First-principles data

Calculations on the reaction Si-H + H2O → Si-OH + H2 of one molecule with one Si-H bond in hydrogenated amorphous silicon carbonitride (SiCN:H) with 39% H (modelled as Si36N22C28H54) (at one 1.5 Å bond picked as typical, with the attacked Si bonded to 1 H, 1 N and 2 C, and the leaving H to 1 Si) with rev-vdW-DF2 on r²SCAN+rVV10 geometries (remark: not checked against measurements; the glass is a bond-switching model) yield a ΔE(free molecule + empty glass → pre-reaction complex) of -0.43 eV.